[SevenNet-l3i5 (machine-learned potential)] monoclinic HfO₂: relative energy E_rel (reference: Pca21 structure) = -27.06 meV/atom